First-principles data

compound & case & theory & N(E) within ~0.4 eV of EF [states/eV per atom] & spin polarization around the Fermi energy [%] & total spin moment ms of the cell [μ_B] & maximum site-projected spin moment [μ_B] \\
\hline
B2 cobalt monosilicide & Mo on the Co site, substitution level 1/16 & r2SCAN+rVV10 & 0.289 & -15.96 & 12.69 & 1.000 \\